formula  case  method  remark  nonlocal dispersion component of E$_{ads}$ [eV]
SiI$_{4}$ adsorption complex on clean Mo(110)  coverage 0.89 per nm², reacted: split into Si (on Mo) and 4 × I (on Mo), 4 I-Si bonds opened  r2SCAN+rVV10  -  -1.17
adsorbed ClF$_{3}$ on clean Pnma NiSi(010), with b the shortest cell edge  coverage 0.89 per nm², reacted: split into Cl (on Si) and 3 × F (on Si), 3 Cl-F bonds opened  r2SCAN+rVV10  the thin slab distorts; the surface is metastable, as it has a lower form  -0.25
SiH$_{3}$ adsorption complex on clean Rh(111)  coverage 1.01 per nm², reacted: split into SiH (on Rh) and 2 × H (on Rh), 2 Si-H bonds opened  r2SCAN+rVV10  -  -0.30
F2 adsorbed on bare Ir(111)  coverage 0.98 per nm², reacted: split into 2 × F (on Ir), 1 F-F bond opened  r2SCAN+rVV10  -  -0.16